A surface Al atom (bonded to F and 3 N; 1.7 Å below the adsorbate-free surface's top heavy atom; one of 3 alike) beside intact adsorbed ZnEt2 on (0001) surface of AlN with three fluorine atoms for every four outermost aluminum atoms (surface coverage 1.00 nm⁻²) was studied in r2SCAN ΔSCF on r2SCAN+rVV10 geometries (remark: its lab check passed, but had no case like this; the slab has an unscreened polarization field; the slab's own field lowers the top's lines by roughly 0.55 eV against the substrate's; at best metastable, as a reacted form is lower; a bond of the surface opens), where its Al 2p3/2 CLS relative to the substrate component equals -0.34 eV and its initial-state contribution to the Al 2p3/2 core-level shift relative to the substrate peak equals -0.74 eV.
An Al atom (in C6H20AlN3; bonded to 3 N, and to O of the surface) of reacted Al(NMe2)3 (turned into C6H20AlN3 (with H2 from the slab, on O)) on OH-terminated α-quartz SiO₂(0001) with 9.7 OH nm⁻² as geminal silanols (surface coverage 0.70 nm⁻²) was studied in PBEsol ΔSCF on r2SCAN+rVV10 geometries (remark: not checked against measurements; other products may be lower), where its core-level Al 2p3/2 binding-energy shift (relative to Al bonded to 3 N in gaseous Al(NMe2)3) equals 1.44 eV.
Within r2SCAN ΔSCF on r2SCAN+rVV10 geometries, an Al atom (in CH3AlCl; bonded to C and Cl, and to 3 O of the surface) of the adsorbed product of the step O-H* + AlMe2Cl → O-AlMeCl* + CH4 on hydroxylated monoclinic HfO2(001), with 7.6 bridging OH per nm² (coverage 0.95 per nm²) (remark: not checked against measurements; the product may have lower forms) is found to have an Al 2p3/2 BE shift from the vapor-phase Me2AlCl value for Al with bonds to 2 C and Cl of -1.85 eV, an initial-state Al 2p3/2 core-level binding-energy shift (reference: Al bonded to 2 C and Cl in gaseous AlMe2Cl) of -0.52 eV and a final-state part of the Al 2p3/2 binding-energy shift vs. Al bonded to 2 C and Cl in gas-phase AlMe2Cl of -1.33 eV.
A surface Al atom (bonded to 3 O, and to O of the adsorbate; 1.5 Å below the adsorbate-free surface's top heavy atom) beside intact adsorbed Ti(OiPr)4 on amorphous Al₂O₃ bearing 7.2 OH groups per square nanometer (surface coverage 0.45 nm⁻²) was studied in PBEsol ΔSCF on r2SCAN+rVV10 geometries (remark: its lab check passed, but had no case like this; one small patch, and a learned potential made the glass; the surface is metastable, as it has a lower form; a bond of the surface opens), where its Al 2p3/2 CLS relative to the substrate component equals 0.37 eV.